{"compound": "Ta3Mo2Rh", "system": "(010)-oriented film, about 13 Å thick ({110} on the underlying cubic axes)", "method": "HSE06", "density of states within about 0.2 eV of the Fermi energy [states/eV per atom]": 0.545}
{"compound": "La3Bi2Se", "system": "(10-10)-oriented film, about 12 Å thick (on the ordered crystal's own axes), with As for the outermost Bi", "method": "optPBE-vdW", "density of states within about 0.2 eV of the Fermi energy [states/eV per atom]": 0.802}
{"compound": "tetragonal WNi2Cu", "space_group": "P4/mmm", "system": "(110)-oriented surface, 3.8 Å film", "method": "PBEsol", "density of states within about 0.2 eV of the Fermi energy [states/eV per atom]": 1.070}
{"compound": "tetragonal HfPd4In3", "space_group": "I4/mmm", "method": "PBEsol", "density of states within about 0.2 eV of the Fermi energy [states/eV per atom]": 0.265, "G_VRH [GPa]": 46.33, "aggregate Young's modulus Y (VRH) [GPa]": 125.8, "elastic stiffness constant C11 [GPa]": 232.3, "elastic stiffness constant C12 [GPa]": 80.91, "elastic stiffness constant C13 [GPa]": 130.0}
{"compound": "NbAu2", "space_group": "P6/mmm", "system": "(11-20) surface, 4.6 Å film", "method": "r²SCAN", "density of states within about 0.2 eV of the Fermi energy [states/eV per atom]": 1.259}
{"compound": "V4Pd5", "system": "(001)-oriented film, about 7 Å thick, with Ag for the outermost Pd", "method": "HSE06", "density of states within about 0.2 eV of the Fermi energy [states/eV per atom]": 0.433}
{"compound": "Y2Hf2Ir3", "space_group": "R-3m", "system": "(10-11) surface, 11.7 Å film", "method": "HISS", "density of states within about 0.2 eV of the Fermi energy [states/eV per atom]": 0.416}
{"compound": "tetragonal Fe2PtPdNi2", "space_group": "P4/mmm", "system": "(110)-oriented surface, 3.7 Å film", "method": "HISS", "density of states within about 0.2 eV of the Fermi energy [states/eV per atom]": 0.312, "largest local spin magnetic moment μ_spin [μB]": 3.410}
{"compound": "NbVMo3", "space_group": "Cmcm", "system": "(010) surface, 15.6 Å film", "method": "PBEsol", "density of states within about 0.2 eV of the Fermi energy [states/eV per atom]": 0.796}
{"compound": "Hf2TiNi", "space_group": "P4/mmm", "system": "(110) surface, 8.8 Å film", "method": "SG4", "density of states within about 0.2 eV of the Fermi energy [states/eV per atom]": 1.277}
{"compound": "tetragonal Ti5MoCu2", "space_group": "I4/mmm", "system": "(100)-oriented surface, 11.1 Å film", "method": "LDA", "density of states within about 0.2 eV of the Fermi energy [states/eV per atom]": 1.498}
{"compound": "RhSn4", "space_group": "P4/nbm", "method": "r²SCAN+SOC", "density of states within about 0.2 eV of the Fermi energy [states/eV per atom]": 0.343}
{"compound": "tetragonal BaCu2P2", "space_group": "I4/mmm", "system": "(101)-oriented surface, 11.3 Å film", "method": "r²SCAN", "density of states within about 0.2 eV of the Fermi energy [states/eV per atom]": 0.535}
{"compound": "SrPd2Sb", "space_group": "Pnma", "system": "(100) surface, 11.6 Å film", "method": "HSE06", "density of states within about 0.2 eV of the Fermi energy [states/eV per atom]": 0.428}
{"compound": "orthorhombic CuZn2Al", "space_group": "Pmmn", "system": "(100)-oriented surface, 4.3 Å film", "method": "LDA", "density of states within about 0.2 eV of the Fermi energy [states/eV per atom]": 0.349}
{"compound": "rhombohedral Hf2AlN", "space_group": "R-3m", "system": "(11-20)-oriented surface, 6.3 Å film", "method": "r²SCAN", "density of states within about 0.2 eV of the Fermi energy [states/eV per atom]": 0.523}
{"compound": "tetragonal La6AgGa", "space_group": "I4/mmm", "system": "(100)-oriented surface, 10.6 Å film", "method": "HSEsol", "density of states within about 0.2 eV of the Fermi energy [states/eV per atom]": 0.849}
{"compound": "hexagonal Ca6Pd2Ge", "space_group": "P-62m", "system": "(10-10)-oriented surface, 6.7 Å film", "method": "HSE06", "density of states within about 0.2 eV of the Fermi energy [states/eV per atom]": 0.729}
{"compound": "Mg2Sc6O", "space_group": "Fm-3m", "system": "(111) surface, 10.4 Å film", "method": "r²SCAN", "density of states within about 0.2 eV of the Fermi energy [states/eV per atom]": 0.987}
{"compound": "orthorhombic BaY3Ru", "space_group": "Pmma", "system": "(001)-oriented surface, 13.3 Å film", "method": "HISS", "density of states within about 0.2 eV of the Fermi energy [states/eV per atom]": 0.888}
{"compound": "Ni3Fe", "space_group": "R-3m", "system": "(11-20) surface, 7.4 Å film", "method": "r²SCAN", "density of states within about 0.2 eV of the Fermi energy [states/eV per atom]": 0.913, "spin polarization near the Fermi level [%]": -64.36, "largest local spin magnetic moment μ_spin [μB]": 3.235}
{"compound": "Sc3Sb2Te", "system": "(010)-oriented film, about 12 Å thick ({110} on the underlying cubic axes), with Nb for the outermost Sb", "method": "HSE06", "density of states within about 0.2 eV of the Fermi energy [states/eV per atom]": 0.845}
{"compound": "Mn2Rh3Ge", "system": "(010)-oriented film, about 13 Å thick (on the ordered crystal's own axes)", "method": "r²SCAN", "density of states within about 0.2 eV of the Fermi energy [states/eV per atom]": 0.444, "spin polarization near the Fermi level [%]": 37.00, "largest local spin magnetic moment μ_spin [μB]": 4.203}
{"compound": "hexagonal Sr3PdSn3Bi2", "space_group": "P-62m", "system": "(10-10)-oriented surface, 14.1 Å film", "method": "HSE06", "density of states within about 0.2 eV of the Fermi energy [states/eV per atom]": 0.238}
{"compound": "orthorhombic Ac4CoCl5", "space_group": "Immm", "system": "(100)-oriented surface, 6.0 Å film", "method": "r²SCAN+rVV10", "density of states within about 0.2 eV of the Fermi energy [states/eV per atom]": 0.156}
{"compound": "W2Mo", "system": "(101) film, about 12 Å thick ({310} on the underlying cubic axes)", "method": "r²SCAN", "density of states within about 0.2 eV of the Fermi energy [states/eV per atom]": 0.705}
{"compound": "rhombohedral Mg5Bi", "space_group": "R32", "method": "r²SCAN", "density of states within about 0.2 eV of the Fermi energy [states/eV per atom]": 0.454}
{"compound": "tetragonal Y5Bi4S", "space_group": "I4/m", "system": "(001)-oriented surface, 9.2 Å film", "method": "r²SCAN+SOC", "density of states within about 0.2 eV of the Fermi energy [states/eV per atom]": 0.307}
{"compound": "rhombohedral LaY4Al2", "space_group": "R-3m", "system": "(10-11)-oriented surface, 13.5 Å film", "method": "HSE06", "density of states within about 0.2 eV of the Fermi energy [states/eV per atom]": 0.963}
{"compound": "SnSbTe3", "space_group": "P21/m", "system": "sheet, 1 layer", "method": "PBEsol", "density of states within about 0.2 eV of the Fermi energy [states/eV per atom]": 0.480}
{"compound": "tetragonal ZrTa2Nb3", "space_group": "P4/mmm", "system": "(110)-oriented surface, 4.7 Å film", "method": "r²SCAN+SOC", "remark": "doubtful", "density of states within about 0.2 eV of the Fermi energy [states/eV per atom]": 1.303}
{"compound": "trigonal Pt2Pd7", "space_group": "P-31m", "method": "r²SCAN+D3(BJ)", "density of states within about 0.2 eV of the Fermi energy [states/eV per atom]": 1.941}